Calculations on a (110)-oriented Lu4YON4 surface [I4/m] with DFT (PBE) yield an E_surf of 1.55 J/m2.
In the lab, Ca(OH)2 (P-3m1) shows a mean surface energy of 1.18 J/m² (296 K, total surface energy (enthalpy), heat of solution). With r2SCAN+rVV10, we obtain for the (0001) surface of Ca(OH)2 [P-3m1] an E_surf of 0.24 J/m2.
With r2SCAN+D4, we obtain for the (0001) surface of ThNF [R-3m] an E_surf of 0.56 J/m2.
Calculations on a (001)-oriented LaPdGe surface [P4/nmm] with r2SCAN meta-GGA yield an E_surf of 0.52 J/m2.
Calculations on a (100)-oriented CsPaO3 surface [Pm-3m] with r2SCAN+rVV10 yield an E_surf of 0.99 J/m2.
Calculations on a (001)-oriented cerium diphosphide surface [P2_1/c] with r2SCAN+rVV10 (remark: perhaps lowered by a distortion) yield an E_surf of 1.07 J/m2.
With r2SCAN meta-GGA, we obtain for a (130)-oriented BaNiSi2 surface [Cmcm] (NSP calculation) an E_surf of 0.49 J/m2.
Calculations on the (0001) surface of Cs2Pd3Hg5 [R-3m] with r2SCAN meta-GGA yield an E_surf of 0.07 J/m2.
With r2SCAN meta-GGA, we obtain for a (103)-oriented AcPt2Ge2 surface [I4/mmm] an E_surf of 1.12 J/m2.
With r2SCAN meta-GGA, we obtain for a (010)-oriented Ca3Ni5In surface [Imma] (another termination, nonmagnetic calculation) an E_surf of 1.10 J/m2.
Calculations on a (100)-oriented ScPSe surface [Pnma] with r2SCAN+rVV10 yield an E_surf of 0.36 J/m2.
Calculations on a (310)-oriented Li2BaI4 surface [I422] with r2SCAN+rVV10 yield an E_surf of 0.27 J/m2.
Calculations on a (111)-oriented ScTiRu2 surface [Fm-3m] with r2SCAN+rVV10 yield an E_surf of 2.87 J/m2.
With r2SCAN meta-GGA, we obtain for the (001) surface of KHf4Os3Au2 [P4/mmm] an E_surf of 0.32 J/m2.
With DFT (PBE), we obtain for a (101)-oriented BaMg2Si2 surface [I4/mmm] an E_surf of 0.79 J/m2.
With r2SCAN+rVV10, we obtain for a (0001)-oriented CdSb2O6 surface [P-31m] an E_surf of 0.92 J/m2.
Calculations on the (111) surface of ScNiSi3 [Cmmm] (no spin) with r2SCAN meta-GGA yield an E_surf of 1.57 J/m2.
Calculations on a (110)-oriented Ta2Be surface [I4/mcm] with r2SCAN meta-GGA yield an E_surf of 3.15 J/m2.
Calculations on a (201)-oriented BTON surface [P4/mmm] with r2SCAN+rVV10 yield an E_surf of 1.27 J/m2.
Calculations on a (100)-oriented TaRu3C surface [Pm-3m] with r2SCAN meta-GGA yield an E_surf of 1.96 J/m2.
Calculations on a (111)-oriented ReBe2 surface [Fd-3m] with DFT (PBE) yield an E_surf of 2.79 J/m2.
With r2SCAN+rVV10, we obtain for a (101)-oriented In3SnBr5 surface [P-1] an E_surf of 0.21 J/m2.
With r2SCAN+rVV10, we obtain for a (10-11)-oriented YRh3B2 surface [P6/mmm] an E_surf of 2.20 J/m2.
Calculations on a (100)-oriented CaLa2PtGe2 surface [C2/m] with r2SCAN meta-GGA yield an E_surf of 0.62 J/m2.